Computed values

According to DFT-r2SCAN, neutral Vac(Lu) in LuYAl2O6 (Pmn21) (Lu-rich conditions) has a formation energy of 13.8 eV.
At the DFT-r2SCAN level, neutral Vac(O) in Ba2Ir3O10 (C2/m) (O-rich conditions) shows a formation energy of 1.8 eV.
At the DFT-r2SCAN level, neutral Vac(Lu) in LiCaLu31O46 (P1) (Lu-rich conditions) shows a formation energy of 1.6 eV.
At the DFT-r2SCAN level, neutral Vac(Zr) in Zr2RhB6 (Pbam) (Zr-rich conditions) shows a formation energy of 3.7 eV.
According to r²SCAN+U, a neutral O vacancy in Li2MnHfO4 (P4122) (O-rich) has a formation energy of 6.5 eV.
According to DFT-r2SCAN, neutral Va(Mg) in Mg4VO5 (R-3m) (Mg-rich conditions) has a formation energy of 1.8 eV.
According to DFT-r2SCAN, a neutral Mn vacancy in MnAl2Ge (Cmcm) (Mn-rich) has a formation energy of 1.5 eV.
At the DFT-r2SCAN level, neutral Vac(Ta) in beta-trilithium tantalate (Ta-rich conditions) shows a formation energy of 14.6 eV.
At the DFT-r2SCAN level, neutral Vac(O) in KSr3Ir6O19 (R3) (O-rich conditions) shows a formation energy of 0.5 eV.
At the r²SCAN+rVV10 level, a neutral Sr vacancy in Sr24As28Te27 (Pm) (Sr-rich) shows a formation energy of 5.4 eV.
At the DFT-r2SCAN level, neutral Vac(O) in MgHfGe3O9 (P-1) (O-rich conditions) shows a formation energy of 4.3 eV.
At the DFT-r2SCAN level, neutral Vac(O) in PdPt3Sc4O14 (R-3m) (O-rich conditions) shows a formation energy of 2.3 eV.
At the DFT-r2SCAN level, neutral Vac(Cu) in melanothallite (Cu2OCl2) (Cu-rich conditions) shows a formation energy of 2.5 eV.
According to DFT-r2SCAN, neutral Vac(Ni) in Ti6Ni17Ge4Si3 (I4mm) (Ni-rich conditions) has a formation energy of 0.1 eV.
According to r²SCAN+rVV10, neutral Vac(Te) in chalcopyrite lithium indium ditelluride (I-42d) (Te-rich conditions) has a formation energy of 2.2 eV.
At the r²SCAN+rVV10 level, neutral Vac(Te) in LiIn2Al2As3Te2 (I-4m2) (Te-rich conditions) shows a formation energy of 3.2 eV.